monoclinic K2CdZrSe4 (space group P2/m, No. 10); r2SCAN+rVV10; occupied Se 4p band centre relative to the VBM -2.24 eV